{"formula": "an extra Cd atom in amorphous Si3N4", "case": "mean over cells' lowest sites", "xc": "PBEsol on r²SCAN geometries", "remark": "not checked against measurements; a learned potential made the glass; the guest binds to a flaw of the glass in some cells", "(+2/0) level relative to the valence band maximum [eV]": 1.15}
{"formula": "monoclinic zirconia", "sg": "P2₁/c", "case": "Ca–N defect pair (Ca_Zr–N_O), charge +2, spin 1/2, on the O site with 3 Zr at a mean 2.09 Å, about C1 symmetry, nucleus: Zr with 7 O at 2.04 to 2.32 Å, 3.12 Å from the atom with the most spin", "xc": "DD-PBE0 on HSE06 geometries", "remark": "the isotropic part is numerically unsure by about 3 MHz; the isotropic part lacks core polarization", "⁹¹Zr isotropic hyperfine coupling constant [MHz]": -14.6}
{"formula": "Cu/Os(0001) (single adatom, B step, triangular microfacet)", "xc": "transition-state theory on RPBE with r²SCAN+rVV10's prefactor", "remark": "the same calculation in r2SCAN+rVV10 missed its lab check on barriers", "hop frequency per pathway on the terrace at 25 °C [s⁻¹]": 1.1e+10, "hop frequency per pathway on the terrace at 100 °C [s⁻¹]": 3.3e+10, "hop frequency per pathway on the terrace at 250 °C [s⁻¹]": 1.1e+11}
{"formula": "rhombohedral yttrium oxyfluoride", "case": "Rh atom occupying an Y lattice site, chemical potentials referenced to the elemental phases", "xc": "hybrid DFT (HSE06)", "remark": "a hybrid suits this metal reservoir poorly; not checked against measurements", "formation energy (charge -1, Fermi level at VBM) [eV]": 12.54, "formation energy (charge -2, Fermi level at VBM) [eV]": 16.28, "formation energy (charge -3, Fermi level at VBM) [eV]": 22.10, "formation energy (charge -4, Fermi level at VBM) [eV]": 28.13}
{"formula": "gallium nitride (GaN)", "case": "B–F defect pair (B_Ga–Fᵢ), charge 0, spin 1/2, about Cs symmetry, nucleus: Ga with 4 N at 1.94 to 1.96 Å, 2.97 Å from the atom with the most spin, mean of 2 alike", "xc": "hybrid DFT (HSE06)", "remark": "the isotropic part lacks core polarization", "isotropic hf interaction constant a of ⁶⁹Ga [MHz]": -3.62, "⁶⁹Ga anisotropic hyperfine parameter b (A∥ = a + 2b) [MHz]": 0.58}
{"formula": "amorphous In-Zn oxide (In:Zn = 1:1)", "case": "Zn atom (bonded to 4 O; 2.39 Å from the defect) at interstitial H (charge -1; as H on metal; nearest metals Zn at 1.6 Å, In at 2.0 Å, Zn at 2.4 Å, Zn at 2.7 Å and Zn at 3.1 Å)", "xc": "DFT (r2SCAN)", "remark": "such values missed their lab check; a learned potential made the glass; usually not the lowest form at this charge; includes a lasting rearrangement of the glass", "C_Q(⁶⁷Zn) [MHz]": -21.5, "EFG tensor asymmetry": 0.86}
{"formula": "interstitial O near the SiO₂/GaN(11̄00) interface", "case": "5.4 Å into the GaN from interface 1, bonded to 4 Ga at charge +2, bonded to 1 Ga + 1 N at charge 0", "xc": "TASK", "remark": "one site in one model; includes a wider rearrangement of the stack; the defect moves or rebonds away from this site; the same calculation in HSE06 missed its lab check", "(+2/+1) charge transition level above the VBM of GaN [eV]": 0.90, "(+1/0) charge transition level above the VBM of GaN [eV]": 0.97}
{"formula": "TiAl", "sg": "P4/mmm", "case": "He trapped at a vacancy of Ti", "xc": "RPBE on rescaled r²SCAN geometries", "remark": "not checked against measurements; run without spin, though r2SCAN would give the crystal moments", "log10 of the vacancy-to-host-atom ratio at which half of the helium is trapped at 100 °C": -33.0, "log10 of the vacancy-to-host-atom ratio at which half of the helium is trapped at 400 °C": -18.4, "log10 of the vacancy-to-host-atom ratio at which half of the helium is trapped at 800 °C": -11.6}
{"formula": "cubic platinum dialuminide (PtAl₂)", "sg": "Fm3̄m", "case": "Nᵢ diffusion", "xc": "DFT (r2SCAN)", "remark": "not checked against measurements; the lowest interstitial has a host atom off its site, which may take a high barrier to reach; in the undisturbed crystal it would dissolve less, bind to vacancies much more strongly and perhaps move faster", "classical energy barrier to three-dimensional migration (no ZPE) [eV]": 1.42, "ZPE-corrected migration barrier for 3D diffusion [eV]": 1.40}
{"formula": "the reaction Pt(CH3)3Cp(g) + 71/4 O3(g) → Pt(s) + 8 CO2(g) + 21/4 H2(g) + 71/4 O2(g) + 7/4 H2O(g)", "xc": "RPBE//rev-vdW-DF2", "remark": "this method missed its lab check, putting depositions too far uphill", "E_elec(products) − E_elec(reactants) [eV]": -62.11, "reaction free energy ΔG(T = 200 °C, pi = 1 bar for each gas) [eV]": -71.52, "reaction free energy ΔG(T = 300 °C, pi = 1 bar for each gas) [eV]": -73.37, "reaction free energy ΔG(T = 400 °C, pi = 1 bar for each gas) [eV]": -75.19}
{"formula": "germanium (Ge)", "case": "N–vacancy defect pair (N_Ge–V_Ge), measured cell parameters, net charge -2, electron spin 1/2, defect symmetry close to Cs", "xc": "PBEsol on HSE06 geometries", "remark": "probably depends on the cell's size; sensitive to the k-mesh", "summed spin population Σρ(Ge) [electrons]": 0.99, "summed spin population Σρ(N) [electrons]": 0.01}
{"formula": "the reaction CH3CH2OH* → CH2CH2OH* + H* on Ru(0001) precovered with 2.9 PF3 per nm²", "case": "1.02 nm² cell", "xc": "harmonic transition-state theory on r²SCAN+rVV10//rev-vdW-DF2", "remark": "the same calculation in rev-vdW-DF2 missed its lab check on clean surfaces' barriers; any barrier to entering the layer is left out", "base-10 logarithm of the reaction probability per incident gas molecule at 300 °C, if not blocked by the layer": 0.0}